Computed values

ruthenium aluminide (space group Pm-3m, cubic), Rh randomly substituted for Ru, 25.0 defects per 100 lattice sites, i.e. 50% of the Ru sublattice
functional: DFT-PBEsol
root-mean-square displacement of the atoms from their lattice sites: 0.03 Å
largest principal strain against the perfect crystal at equal volume (in any cell, uncertain by up to 2 points): 0.2 %